First-principles data

PBEsol gives HfTiCN [R-3m] (uniaxial [11-20] strain of +2%) an average DOS within approximately ±0.2 eV of the Fermi level of 0.320 states/eV per atom, an energy difference ΔE with respect to the unstrained lattice of 5.895 meV per atom and a uniaxial stress (tension positive) of 8.704 GPa.